CuGa2AsTe2 (I-4m2); r²SCAN+rVV10; As 4s-band center vs. VBM (occupied states) -11.69 eV; number of 4p electrons per arsenic atom in filled states 3.6; As 4p-band center vs. VBM (occupied states) -3.82 eV; number of 5s electrons per tellurium atom in filled states 1.7; Te 5s-band center vs. VBM (occupied states) -11.92 eV; number of 5p electrons per tellurium atom in filled states 4.4
KNa2BiBr6 (R3); r²SCAN+rVV10; Br 4p-band center vs. VBM (occupied states) -1.13 eV
CdAlBiTe (R3m); r²SCAN+rVV10; Bi 6p-band center vs. VBM (occupied states) -2.10 eV; number of 5s electrons per tellurium atom in filled states 1.8; Te 5s-band center vs. VBM (occupied states) -11.46 eV; number of 5p electrons per tellurium atom in filled states 4.9; Te 5p-band center vs. VBM (occupied states) -2.74 eV
SrLaSbTe (R3m); r²SCAN+rVV10; Sb 5p-band center vs. VBM (occupied states) -0.98 eV; number of 5s electrons per tellurium atom in filled states 1.7; Te 5s-band center vs. VBM (occupied states) -10.70 eV; number of 5p electrons per tellurium atom in filled states 5.0; Te 5p-band center vs. VBM (occupied states) -2.37 eV
LiSrInAs2 (C2/m); r²SCAN+rVV10; As 4p-band center vs. VBM (occupied states) -2.06 eV
Rb3LiPa2Te6 (C2/m); r²SCAN+rVV10; Te 5s-band center vs. VBM (occupied states) -10.61 eV; number of 5p electrons per tellurium atom in filled states 4.7; Te 5p-band center vs. VBM (occupied states) -2.24 eV
Cs5TlCl6 (C2/m); r²SCAN+rVV10; Cl 3p-band center vs. VBM (occupied states) -1.00 eV
ordered La2Se0.5S2.5 (Immm); r²SCAN+rVV10; S 3p-band center vs. VBM (occupied states) -1.39 eV